When ordered HfS₁.₇₅Se₀.₂₅ (#156) (biaxially strained by -2.25% in the (0001) plane) is calculated with PBE+D3(BJ) (remark: doubtful), the static k value is 34.1.

We ran PBE+D3(BJ) on BiSbCl₃I₃ (#143) and found that its static k value is 17.1.

We ran PBEsol on Na₃AsS₄ (#217) (in the Na₃PS₄ lattice) and found that its static k value is 10.9.

We ran PBE on cubic AlP and found that its static k value is 10.3. Experiment gives it a static permittivity of 9.8 (zincblende, 298 K).

We ran PBEsol on smithsonite (ZnCO₃) and found that its static k value is 10.3. In experiments on it, the static permittivity is 9.5 (smithsonite).

When antifluorite Li₂S (biaxially strained by +2% in the (001) plane) is calculated with PBEsol, the static k value is 7.8.

We ran PBEsol on ordered Mg₀.₅Zn₀.₅O (#166) (-1.5% axial strain in the [112̄0] direction) and found that its static k value is 16.2.

When beta-Si₃N₄ (biaxially strained by -2.4% in the (101̄0) plane, cell otherwise fixed) is calculated with PBEsol, the static k value is 8.2. Measurements on unstrained Si3N4 (P63/m) find a static permittivity of 7.9 (ceramic, hot-pressed, at 10 GHz).

When ordered Ga₀.₅Al₀.₅P (#160) (biaxially strained by -3.6% in the (0001) plane, cell otherwise fixed) is calculated with PBEsol, the static k value is 11.1.

When LuAl3O6 (R3) (on the lattice of GaAl3O6) is calculated with PBEsol, the static k value is 10.9.

When LiNbWO₆ (#146) is calculated with PBE, the static k value is 44.0.

When CaMg₂Sb₂ (#164) (+2.4% uniaxial deformation along [11̄00], cell otherwise fixed) is calculated with PBE (remark: doubtful), the static k value is 18.4.

We ran PBEsol on ZnSnO3 (R32) (started as R3) (remark: doubtful) and found that its static k value is 14.9.

When SnSiO4 (Cmmm) (+1% uniaxial strain along [100], other dimensions held) is calculated with PBE, the static k value is 14.0.

We ran PBEsol on ordered Mg₀.₅Zn₀.₅Te (#115) (biaxially strained by +3% in the (001) plane, cell otherwise fixed) (remark: doubtful) and found that its static k value is 10.4.

We ran PBE on SnF₂ (#92) (biaxially strained by +2% in the (110) plane) and found that its static k value is 13.1.